DFT results

compound & symmetry & functional & remark & total energy relative to the CaF₂-type structure [meV/atom] \\
\hline
monoclinic HfO2 & P21/c & LDA & doubtful: it includes the strain energy of another functional's geometry & -59.55 \\
monoclinic zirconia & P2$_{1}$/c, monoclinic & PBEsol & - & -47.95 \\